First-principles data

With WC, we obtain for MgCd₃Se₂S₂ (space group Cmm2) (remark: doubtful: it includes the strain energy of another functional's geometry) an energy relative to the composition-weighted average of MgCd₃S₄ and MgCd₃Se₄ in their P4̄3m forms of 5.793 meV/atom.